DFT results

compound	system	method	remark	result
clean TiN(100)	C atom (bonded to 3 H and Si; one of 3 alike) of intact adsorbed SiMe3(OEt), coverage 0.86 per nm²	r2SCAN ΔSCF on r2SCAN+rVV10 geometries	not checked against measurements	initial-state part of the C 1s shift (relative to C bonded to 3 H and Si in gaseous SiMe3(OEt), after adding the adsorbate-free surface's work function) 0.77 eV
Ru(0001), with a quarter layer of O in hcp hollows (2×2)	C atom (bonded to H, 2 C and Hf; one of 10 alike) of intact adsorbed HfCp2Me2, coverage 0.99 per nm²	r2SCAN ΔSCF on r2SCAN+rVV10 geometries	not checked against measurements; at best metastable, as a reacted form is lower	initial-state part of the C 1s shift (relative to C bonded to H, 2 C and Hf in gaseous HfCp2Me2, after adding the adsorbate-free surface's work function) 1.66 eV